Relaxed structures from a DFT study of these cases:
- an O vacancy with added 2 H near the interface of orthorhombic HfO2(100) on amorphous SiO2
- an O vacancy near the interface of orthorhombic HfO2(100) on amorphous SiO2

They can include metastable forms and reference structures, such as a clean host or a free molecule. Learned potentials proposed many of the starting structures, and made any amorphous part.

A periodic cell (H2Hf50O173Si37, charge +1, net moment 1 μB), relaxed in HSE06:
262
Lattice="11.2608 0 0 0.0512 11.2991 0 0 0 25.829" pbc="T T T"
O 9.637 7.972 0.014
O 11.156 10.221 0.039
O 6.702 1.083 0.143
O 2.867 6.011 0.142
O 4.939 7.643 0.214
O 9.262 1.905 0.285
O 0.334 6.763 0.319
O 7.235 8.846 0.27
O 4.861 4.145 0.42
O 2.436 10.914 0.385
Hf 2.393 1.83 0.937
Hf 9.07 4.112 0.938
Hf 1.086 4.954 0.93
Hf 3.544 9.288 1.064
Hf 11.245 8.57 1.186
Hf 6.796 10.689 1.245
Hf 5.875 2.792 1.344
Hf 4.611 5.876 1.272
Hf 10.414 0.606 1.42
Hf 8.188 7.378 1.399
O 4.215 1.608 1.788
O 10.86 3.705 1.839
O 8.745 10.706 1.754
O 6.543 6.188 1.879
O 1.85 8.432 1.89
O 0.931 1.093 2.444
O 7.663 3.327 2.413
O 2.008 3.393 2.429
O 5.312 10.061 2.398
O 3.206 5.571 2.645
O 8.846 5.592 2.579
O 4.15 7.882 2.637
O 9.879 7.906 2.554
O 6.459 1.019 2.715
O 10.987 10.19 2.667
O 0.714 6.126 2.945
O 5.287 3.998 3.032
O 7.473 8.631 2.996
O 3.013 10.69 3.028
O 9.761 1.625 3.104
Hf 4.587 0.517 3.587
Hf 0.254 2.839 3.592
Hf 7.022 5.097 3.63
Hf 2.408 7.299 3.593
Hf 9.228 9.661 3.693
Hf 5.625 8.56 3.949
Hf 7.914 1.812 3.998
Hf 3.412 4.06 3.995
Hf 10.26 6.279 4.002
Hf 1.254 10.835 3.964
O 3.484 1.968 4.466
O 10.299 4.224 4.517
O 5.806 6.507 4.487
O 1.244 8.752 4.504
O 8.062 11.06 4.528
O 0.507 1.286 5.013
O 7.271 3.56 5.046
O 9.522 8.078 5.046
O 5.044 10.321 5.018
O 2.736 5.806 5.101
O 1.664 3.54 5.207
O 8.432 5.808 5.215
O 3.917 8.055 5.233
O 10.662 10.34 5.237
O 6.148 1.302 5.299
O 9.122 2.027 5.745
O 4.649 4.255 5.712
O 0.164 6.516 5.723
O 6.911 8.797 5.693
O 2.452 11.05 5.715
Hf 2.289 1.797 6.247
Hf 4.553 6.323 6.248
Hf 0.052 8.599 6.235
Hf 6.821 10.858 6.249
Hf 9.069 4.069 6.265
Hf 10.314 0.63 6.577
Hf 5.834 2.879 6.631
Hf 1.348 5.114 6.631
Hf 8.072 7.396 6.578
Hf 3.635 9.643 6.582
O 6.395 6.207 7.121
O 1.899 8.545 7.13
O 4.102 1.758 7.195
O 10.888 3.957 7.16
O 8.627 10.801 7.162
O 0.819 1.135 7.576
O 9.839 7.937 7.633
O 7.61 3.432 7.697
O 3.126 5.654 7.664
O 5.386 10.219 7.655
O 4.275 7.94 7.819
O 10.978 10.17 7.783
O 6.487 1.166 7.932
O 1.973 3.38 7.908
O 8.748 5.674 7.855
O 0.74 6.25 8.334
O 7.482 8.547 8.348
O 9.736 1.739 8.402
O 5.251 3.969 8.399
O 3.061 10.78 8.356
Hf 2.465 7.415 8.81
Hf 9.169 9.693 8.838
Hf 4.713 0.641 8.912
Hf 0.175 2.879 8.907
Hf 6.943 5.194 8.885
Hf 1.201 10.794 9.091
Hf 10.165 6.416 9.196
Hf 7.898 1.908 9.298
Hf 3.433 4.005 9.309
Hf 5.66 8.703 9.257
O 5.762 6.635 9.712
O 1.158 8.728 9.656
O 10.313 4.367 9.821
O 8.17 11.189 9.929
O 3.506 1.932 9.963
O 0.614 1.23 10.084
O 2.731 5.805 10.203
O 9.555 8.135 10.236
O 5.075 10.444 10.286
O 10.621 10.366 10.311
O 7.311 3.693 10.375
O 8.355 5.96 10.447
O 3.789 8.205 10.395
O 6.161 1.47 10.581
O 1.616 3.529 10.603
O 4.657 4.261 10.996
O 6.893 8.889 11.049
O 2.157 10.802 11.037
O 9.168 2.199 11.077
O 0.099 6.581 11.056
Hf 4.458 6.437 11.306
Hf 11.283 8.676 11.358
Hf 2.156 1.538 11.459
Hf 9.051 4.25 11.455
Hf 6.723 10.943 11.631
Hf 9.966 0.438 11.655
Hf 1.342 5.249 11.809
Hf 8.02 7.474 11.981
Hf 5.938 3.042 12.056
H 1.825 8.312 12.089
Hf 3.42 9.584 12.131
O 6.172 6.186 12.371
O 10.895 4.071 12.528
O 0.291 1.509 12.601
O 8.453 11.063 12.559
O 3.096 5.867 12.728
O 9.75 8.179 12.844
O 3.427 0.802 12.884
O 10.97 10.247 12.871
O 8.791 5.718 12.977
O 6.04 1.208 13.052
O 5.195 10.261 13.068
O 1.942 3.308 13.223
O 7.66 3.606 13.173
Si 0.331 2.904 13.39
O 4.548 3.306 13.499
Si 4.772 0.437 13.736
O 1.157 6.01 13.789
O 7.114 7.939 13.757
Si 6.05 6.757 13.951
Si 10.267 9.252 13.97
O 2.661 9.584 13.973
Si 8.051 4.885 14.176
Si 3.214 3.482 14.349
H 0.412 6.232 14.348
Si 2.961 6.301 14.382
O 4.542 6.946 14.392
O 0.276 8.621 14.727
O 11.049 2.762 14.846
O 6.716 5.534 14.801
O 3.083 4.863 15.128
O 9.15 9.593 15.077
Si 1.839 8.859 15.153
O 4.713 0.619 15.354
O 2.843 2.317 15.411
O 9.08 4.843 15.419
O 2.409 7.396 15.443
O 0.316 0.359 15.914
Si 11.015 1.84 16.168
Si 4.066 1.78 16.327
O 9.501 7.333 16.383
O 9.46 1.666 16.541
O 5.029 3.089 16.476
Si 9.169 8.921 16.573
O 1.768 9.639 16.577
Si 9.471 5.754 16.726
Si 0.523 10.526 17.084
O 10.874 5.128 17.227
O 0.554 2.675 17.29
O 7.449 3.091 17.287
O 10.408 9.674 17.316
O 7.75 9.115 17.365
Si 5.974 3.564 17.701
O 3.623 1.368 17.832
Si 8.661 2.207 17.831
O 8.514 5.535 17.975
O 5.998 5.135 18.115
Si 11.083 3.818 18.172
O 0.777 0.046 18.445
O 8.083 0.952 18.645
O 9.696 3.126 18.682
Si 7.04 8.885 18.837
Si 7.266 5.784 18.933
O 5.508 2.717 18.989
O 5.432 9.027 19.137
O 7.282 7.352 19.227
Si 4.201 1.83 19.301
O 0.716 4.215 19.424
O 1.272 6.832 19.665
O 7.759 9.924 19.84
Si 8.425 0.06 19.942
O 0.596 9.327 19.933
Si 0.332 10.901 19.921
O 4.654 0.519 20.097
O 10.041 11.17 20.084
O 3.267 2.658 20.352
O 7.441 5.045 20.352
Si 1.182 5.39 20.394
O 3.08 8.663 20.393
Si 1.539 8.187 20.513
Si 4.682 8.757 20.571
O 2.656 5.101 20.946
O 1.014 0.4 21.099
O 7.965 0.872 21.231
O 5.09 4.307 21.187
O 5.208 7.419 21.317
Si 3.574 3.88 21.409
Si 6.59 4.603 21.65
Si 4.674 0.166 21.68
O 0.187 5.498 21.668
O 5.063 9.899 21.66
O 1.004 7.949 22.03
O 7.254 3.257 22.22
O 3.262 0.414 22.364
Si 7.231 1.664 22.388
Si 1.689 0.635 22.53
O 5.732 1.078 22.49
O 6.505 5.754 22.791
Si 0.432 6.634 22.799
Si 5.476 7.006 22.859
O 3.375 3.637 23.003
O 1.386 2.111 23.125
O 4.098 6.685 23.627
O 1.225 10.867 23.647
O 10.34 6.766 23.663
O 6.183 8.201 23.723
O 8.065 1.395 23.755
O 1.609 6.257 23.82
Si 2.504 2.825 24.1
Si 2.83 6.958 24.627
O 3.302 1.724 24.949
O 2.666 8.48 25.142
Si 7.896 1.921 25.242
Si 10.138 6.43 25.247
Si 5.871 8.671 25.215
Si 1.137 11.06 25.228
O 1.865 3.563 25.462
O 10.629 4.784 25.497
O 7.409 3.418 25.609
O 5.201 10.095 25.607
O 0.577 1.225 25.751
O 8.595 5.885 25.806

A periodic cell (H2Hf50O173Si37), relaxed in HSE06:
262
Lattice="11.2608 0 0 0.0512 11.2991 0 0 0 25.829" pbc="T T T"
O 9.642 7.972 0
O 11.163 10.22 0.04
O 6.713 1.073 0.133
O 2.861 6.006 0.179
O 4.928 7.642 0.218
O 7.232 8.839 0.249
O 9.275 1.9 0.277
O 0.326 6.756 0.325
O 4.879 4.153 0.405
O 2.447 10.917 0.379
Hf 2.399 1.834 0.933
Hf 9.073 4.108 0.935
Hf 1.08 4.947 0.941
Hf 3.545 9.295 1.085
Hf 11.252 8.568 1.183
Hf 6.81 10.681 1.241
Hf 5.883 2.791 1.333
Hf 4.621 5.871 1.285
Hf 10.422 0.607 1.422
Hf 8.196 7.382 1.391
O 8.759 10.705 1.736
O 4.227 1.607 1.764
O 10.86 3.696 1.834
O 6.554 6.198 1.873
O 1.849 8.432 1.898
O 0.945 1.092 2.433
O 7.671 3.323 2.4
O 2.014 3.399 2.413
O 5.316 10.053 2.377
O 9.888 7.901 2.544
O 8.857 5.591 2.563
O 4.15 7.885 2.638
O 6.467 1.013 2.705
O 3.228 5.571 2.665
O 10.992 10.189 2.671
O 0.728 6.116 2.937
O 5.3 4.002 3.011
O 7.485 8.65 2.968
O 3.021 10.683 2.995
O 9.77 1.625 3.095
Hf 4.594 0.513 3.576
Hf 0.266 2.837 3.593
Hf 7.038 5.097 3.625
Hf 2.417 7.296 3.603
Hf 9.243 9.656 3.7
Hf 5.64 8.562 3.941
Hf 7.925 1.809 3.997
Hf 3.429 4.058 4.001
Hf 10.273 6.275 4
Hf 1.266 10.835 3.961
O 3.493 1.973 4.432
O 10.309 4.224 4.506
O 5.819 6.507 4.469
O 1.268 8.754 4.51
O 8.091 11.066 4.513
O 0.515 1.284 4.991
O 7.286 3.56 5.034
O 9.544 8.076 5.031
O 5.06 10.32 4.979
O 2.746 5.807 5.108
O 1.676 3.541 5.195
O 8.444 5.809 5.189
O 3.937 8.051 5.23
O 6.173 1.3 5.287
O 10.693 10.334 5.264
O 9.138 2.026 5.74
O 4.674 4.263 5.695
O 0.183 6.52 5.71
O 6.943 8.803 5.651
O 2.477 11.061 5.672
Hf 2.298 1.796 6.24
Hf 4.574 6.324 6.242
Hf 6.842 10.858 6.249
Hf 9.072 4.072 6.264
Hf 0.077 8.597 6.258
Hf 10.317 0.628 6.596
Hf 5.854 2.874 6.632
Hf 1.369 5.12 6.633
Hf 8.1 7.412 6.563
Hf 3.639 9.653 6.569
O 4.126 1.762 7.133
O 6.406 6.241 7.104
O 10.9 3.993 7.151
O 1.905 8.55 7.155
O 8.654 10.781 7.152
O 0.827 1.146 7.542
O 9.874 7.925 7.61
O 5.392 10.207 7.569
O 7.618 3.438 7.693
O 3.156 5.657 7.668
O 8.739 5.669 7.797
O 4.266 7.955 7.821
O 6.503 1.172 7.928
O 1.993 3.397 7.884
O 10.996 10.182 7.868
O 0.783 6.268 8.335
O 7.529 8.551 8.302
O 3.062 10.822 8.284
O 9.744 1.753 8.403
O 5.258 3.973 8.385
Hf 2.531 7.399 8.838
Hf 4.712 0.666 8.887
Hf 0.188 2.878 8.896
Hf 6.929 5.204 8.885
Hf 9.197 9.729 8.89
Hf 10.162 6.363 9.125
Hf 5.711 8.667 9.218
Hf 1.255 10.806 9.151
Hf 7.912 1.923 9.339
Hf 3.439 4.057 9.295
O 5.667 6.58 9.662
O 1.319 8.762 9.744
O 10.248 4.309 9.786
O 3.564 2.038 9.893
O 8.233 11.229 9.892
O 0.683 1.24 10.027
O 5.197 10.431 10.094
O 2.744 5.837 10.24
O 9.617 8.121 10.18
O 7.287 3.721 10.386
O 8.387 5.98 10.374
O 3.861 8.186 10.525
O 10.71 10.331 10.502
O 6.143 1.478 10.577
O 1.611 3.566 10.559
O 6.977 8.916 10.892
O 2.536 10.972 10.935
O 4.649 4.309 11.034
O 11.258 6.47 10.986
O 9.092 2.211 11.176
Hf 2.209 1.625 11.416
Hf 4.472 6.4 11.422
Hf 0.144 8.489 11.371
Hf 9.022 4.289 11.479
Hf 6.611 10.941 11.59
Hf 9.904 0.416 11.785
Hf 1.294 5.242 11.833
Hf 8.212 7.608 11.817
Hf 5.905 3.071 12.089
O 6.386 6.386 12.134
H 1.897 7.82 12.099
Hf 3.186 9.466 12.194
H 1.239 9.702 12.303
O 0.373 1.564 12.47
O 10.826 4.019 12.5
O 8.294 11.024 12.494
O 3.048 5.8 12.834
O 9.857 8.522 12.775
O 4.97 10.421 12.902
O 3.388 1.165 12.978
O 8.802 5.887 12.973
O 6.018 1.27 13.079
O 4.593 7.737 13.132
O 1.909 3.382 13.23
O 7.484 3.87 13.176
Si 0.32 2.885 13.359
Si 6.083 7.259 13.537
O 7.253 8.321 13.489
O 10.61 10.901 13.489
O 4.574 3.482 13.582
Si 4.689 0.55 13.705
O 0.817 5.917 13.716
Si 7.827 5.212 14.112
Si 10.215 9.487 14.081
O 2.687 9.756 14.099
Si 2.287 6.11 14.311
Si 3.183 3.528 14.357
O 6.495 6.061 14.591
O 0.277 8.769 14.691
O 11.039 2.634 14.808
Si 1.828 8.903 15.143
O 2.885 4.887 15.177
O 2.493 7.425 15.186
O 9.067 9.506 15.214
O 4.7 0.649 15.34
O 2.843 2.367 15.437
O 8.684 5 15.46
O 0.405 0.275 16.009
Si 11.03 1.736 16.146
Si 4.07 1.807 16.322
O 9.47 1.555 16.525
O 5.03 3.119 16.506
O 9.54 7.308 16.522
Si 9.383 5.726 16.739
Si 9.18 8.878 16.692
O 1.775 9.478 16.668
O 10.763 4.95 17.058
Si 0.574 10.438 17.164
O 0.543 2.59 17.281
O 7.462 3.041 17.27
O 10.428 9.643 17.412
O 7.764 9.066 17.494
Si 6.008 3.544 17.719
O 3.652 1.36 17.829
Si 8.649 2.11 17.794
Si 11.027 3.738 18.109
O 8.585 5.517 18.111
O 6.06 5.111 18.15
O 0.923 11.238 18.526
O 8.019 0.87 18.602
O 9.678 3.011 18.671
Si 7.039 8.845 18.943
O 5.538 2.698 19.01
Si 7.3 5.75 19.018
O 5.422 8.989 19.179
Si 4.223 1.812 19.297
O 0.629 4.239 19.35
O 7.274 7.314 19.354
O 1.188 6.829 19.662
Si 8.39 0.055 19.941
O 7.728 9.909 19.949
Si 0.302 10.88 19.97
O 10.015 11.205 20.034
O 4.675 0.506 20.107
O 0.488 9.299 20.088
O 3.269 2.638 20.332
O 3.025 8.638 20.344
O 7.448 4.989 20.428
Si 1.122 5.368 20.357
Si 1.494 8.156 20.54
Si 4.621 8.722 20.581
O 2.61 5.07 20.87
O 0.951 0.415 21.139
O 7.96 0.937 21.198
O 5.053 4.328 21.176
O 5.133 7.386 21.338
Si 3.541 3.875 21.377
Si 4.649 0.142 21.686
Si 6.543 4.582 21.696
O 0.176 5.444 21.673
O 4.961 9.863 21.681
O 1.065 7.865 22.075
O 3.238 0.461 22.341
O 7.154 3.23 22.305
Si 7.213 1.634 22.407
Si 1.666 0.651 22.546
O 5.744 0.983 22.52
O 6.459 5.743 22.823
Si 0.441 6.562 22.819
Si 5.429 6.992 22.88
O 3.334 3.645 22.973
O 1.353 2.121 23.142
O 4.06 6.668 23.653
O 10.339 6.737 23.658
O 6.147 8.198 23.717
O 1.237 10.861 23.653
O 8.084 1.363 23.751
O 1.595 6.179 23.866
Si 2.489 2.835 24.096
Si 2.799 6.939 24.659
O 3.301 1.735 24.929
Si 7.909 1.907 25.236
Si 10.136 6.423 25.247
O 2.629 8.464 25.155
Si 5.856 8.669 25.215
Si 1.145 11.057 25.234
O 1.865 3.567 25.462
O 10.628 4.777 25.495
O 7.42 3.407 25.591
O 5.191 10.093 25.601
O 0.584 1.224 25.746
O 8.595 5.883 25.798

A periodic cell (H2Hf50O173Si37, charge -1, net moment 1 μB), relaxed in HSE06:
262
Lattice="11.2608 0 0 0.0512 11.2991 0 0 0 25.829" pbc="T T T"
O 9.65 7.972 -0.002
O 11.168 10.217 0.035
O 6.719 1.073 0.127
O 2.87 6.006 0.173
O 4.936 7.639 0.214
O 7.241 8.842 0.242
O 9.282 1.901 0.264
O 0.338 6.762 0.316
O 4.89 4.16 0.392
O 2.453 10.919 0.372
Hf 2.4 1.837 0.937
Hf 9.078 4.111 0.935
Hf 1.089 4.956 0.958
Hf 3.553 9.302 1.092
Hf 11.259 8.569 1.186
Hf 6.817 10.683 1.242
Hf 5.885 2.796 1.329
Hf 4.628 5.87 1.29
Hf 10.425 0.611 1.422
Hf 8.201 7.384 1.391
O 8.765 10.712 1.726
O 4.231 1.612 1.754
O 10.866 3.694 1.827
O 6.562 6.203 1.867
O 1.859 8.43 1.885
O 0.951 1.092 2.424
O 7.673 3.324 2.392
O 2.016 3.398 2.408
O 5.318 10.05 2.368
O 9.893 7.903 2.542
O 8.862 5.593 2.556
O 4.156 7.879 2.631
O 6.467 1.015 2.697
O 3.217 5.568 2.653
O 10.994 10.193 2.662
O 0.727 6.116 2.924
O 5.301 4.018 2.993
O 7.491 8.659 2.955
O 3.026 10.682 2.979
O 9.772 1.629 3.086
Hf 4.598 0.514 3.577
Hf 0.269 2.84 3.596
Hf 7.046 5.102 3.627
Hf 2.425 7.298 3.607
Hf 9.252 9.657 3.705
Hf 5.649 8.561 3.94
Hf 7.927 1.811 3.998
Hf 3.434 4.062 4.004
Hf 10.277 6.279 4.006
Hf 1.27 10.836 3.958
O 3.5 1.978 4.417
O 10.311 4.226 4.495
O 5.825 6.507 4.459
O 1.262 8.756 4.482
O 8.093 11.068 4.499
O 0.519 1.285 4.977
O 7.287 3.564 5.025
O 9.547 8.079 5.028
O 5.066 10.32 4.966
O 2.752 5.809 5.1
O 1.681 3.542 5.186
O 8.451 5.811 5.185
O 3.945 8.051 5.212
O 6.179 1.302 5.279
O 10.7 10.338 5.251
O 6.949 8.801 5.639
O 9.139 2.03 5.728
O 4.681 4.265 5.685
O 0.192 6.522 5.697
O 2.488 11.064 5.652
Hf 2.298 1.797 6.241
Hf 6.847 10.858 6.25
Hf 9.076 4.075 6.272
Hf 4.576 6.33 6.25
Hf 0.087 8.602 6.261
Hf 10.316 0.631 6.599
Hf 5.858 2.878 6.634
Hf 1.373 5.122 6.638
Hf 8.106 7.416 6.574
Hf 3.643 9.652 6.565
O 4.131 1.765 7.117
O 10.906 3.984 7.133
O 6.413 6.235 7.096
O 1.929 8.53 7.094
O 8.656 10.778 7.138
O 0.827 1.155 7.524
O 9.888 7.927 7.604
O 5.396 10.208 7.553
O 7.622 3.442 7.686
O 3.165 5.649 7.658
O 8.75 5.676 7.8
O 4.275 7.952 7.806
O 10.994 10.198 7.848
O 6.508 1.175 7.919
O 1.998 3.395 7.875
O 0.783 6.243 8.322
O 7.528 8.552 8.292
O 3.064 10.83 8.265
O 9.741 1.76 8.388
O 5.261 3.966 8.383
Hf 2.527 7.403 8.844
Hf 4.715 0.665 8.877
Hf 0.192 2.879 8.895
Hf 6.939 5.202 8.89
Hf 9.214 9.724 8.898
Hf 10.173 6.386 9.146
Hf 5.708 8.658 9.224
Hf 1.26 10.784 9.159
Hf 7.916 1.911 9.346
Hf 3.44 4.052 9.301
O 1.259 8.738 9.596
O 5.669 6.568 9.657
O 10.246 4.308 9.781
O 3.56 2.026 9.884
O 8.245 11.226 9.875
O 0.677 1.242 10.005
O 5.202 10.432 10.067
O 2.744 5.828 10.235
O 9.588 8.131 10.174
O 7.287 3.717 10.384
O 8.392 5.978 10.378
O 3.854 8.176 10.511
O 10.721 10.338 10.512
O 6.14 1.471 10.577
O 1.61 3.561 10.552
O 6.961 8.905 10.896
O 2.478 10.94 10.947
O 4.646 4.301 11.035
O 11.266 6.469 10.986
O 9.092 2.204 11.175
Hf 2.201 1.592 11.405
Hf 4.465 6.406 11.422
Hf 0.203 8.505 11.387
Hf 9.024 4.288 11.473
Hf 6.569 10.917 11.6
Hf 9.888 0.403 11.795
Hf 1.292 5.24 11.831
Hf 8.243 7.625 11.828
Hf 5.9 3.064 12.093
O 6.383 6.39 12.13
H 1.917 7.78 12.094
Hf 3.074 9.393 12.265
O 0.372 1.556 12.462
O 10.822 4.011 12.497
H 1.177 9.631 12.517
O 8.267 11.014 12.476
O 3.043 5.789 12.839
O 9.859 8.539 12.801
O 4.95 10.416 12.891
O 3.373 1.173 12.98
O 8.805 5.888 12.973
O 5.996 1.269 13.084
O 4.581 7.722 13.148
O 1.906 3.385 13.232
O 7.483 3.868 13.178
Si 0.324 2.878 13.348
Si 6.081 7.261 13.53
O 7.247 8.327 13.491
O 10.56 10.946 13.534
O 4.578 3.491 13.589
Si 4.667 0.531 13.697
O 0.807 5.904 13.723
Si 7.825 5.215 14.105
Si 10.217 9.502 14.094
O 2.713 9.791 14.212
Si 2.274 6.119 14.312
Si 3.18 3.541 14.35
O 6.498 6.064 14.59
O 11.048 2.627 14.801
O 0.249 8.829 14.811
O 2.884 4.897 15.179
O 2.455 7.424 15.211
Si 1.821 8.919 15.204
O 9.045 9.513 15.218
O 4.69 0.645 15.339
O 2.844 2.382 15.441
O 8.68 5.004 15.461
O 0.423 0.271 16.022
Si 11.047 1.733 16.137
Si 4.069 1.805 16.312
O 9.486 1.557 16.521
O 5.043 3.108 16.51
O 9.533 7.314 16.54
Si 9.38 5.731 16.735
Si 9.167 8.886 16.688
O 1.766 9.465 16.751
O 10.762 4.955 17.057
Si 0.552 10.437 17.184
O 0.554 2.598 17.27
O 7.474 3.028 17.286
O 10.393 9.663 17.437
O 7.746 9.063 17.493
Si 6.017 3.53 17.722
O 3.65 1.365 17.827
Si 8.67 2.1 17.793
Si 11.036 3.74 18.099
O 8.589 5.51 18.113
O 6.064 5.097 18.154
O 0.865 11.274 18.539
O 8.056 0.849 18.597
O 9.694 3.005 18.672
Si 7.028 8.838 18.938
O 5.546 2.687 19.016
Si 7.302 5.744 19.016
O 5.412 8.984 19.177
Si 4.222 1.81 19.293
O 0.636 4.243 19.343
O 7.265 7.307 19.352
O 1.191 6.832 19.66
Si 8.38 0.043 19.952
O 7.709 9.902 19.952
Si 0.286 10.886 19.988
O 4.666 0.503 20.107
O 0.504 9.309 20.081
O 9.996 11.172 20.12
O 3.274 2.642 20.332
O 7.455 4.987 20.43
Si 1.125 5.37 20.352
O 3.029 8.635 20.355
Si 1.496 8.159 20.539
Si 4.623 8.723 20.586
O 2.614 5.073 20.867
O 0.948 0.428 21.144
O 7.917 0.947 21.181
O 5.055 4.337 21.176
O 5.141 7.389 21.339
Si 3.543 3.879 21.377
Si 4.643 0.144 21.688
Si 6.546 4.586 21.697
O 0.18 5.445 21.669
O 4.966 9.866 21.682
O 1.054 7.871 22.07
O 3.232 0.457 22.34
O 7.148 3.235 22.312
Si 7.198 1.638 22.41
O 5.728 0.992 22.528
Si 1.662 0.658 22.551
O 6.468 5.748 22.822
Si 0.445 6.563 22.818
Si 5.436 6.996 22.882
O 3.336 3.648 22.971
O 1.355 2.13 23.143
O 4.067 6.665 23.648
O 8.08 1.361 23.744
O 10.344 6.735 23.656
O 6.152 8.203 23.715
O 1.232 10.865 23.652
O 1.606 6.185 23.855
Si 2.491 2.841 24.101
Si 2.808 6.942 24.658
O 3.302 1.736 24.925
O 2.642 8.469 25.144
Si 7.913 1.908 25.232
Si 10.145 6.424 25.249
Si 5.862 8.671 25.217
Si 1.148 11.058 25.235
O 1.871 3.572 25.465
O 10.637 4.782 25.498
O 7.427 3.408 25.582
O 5.196 10.095 25.597
O 0.587 1.225 25.74
O 8.601 5.884 25.793
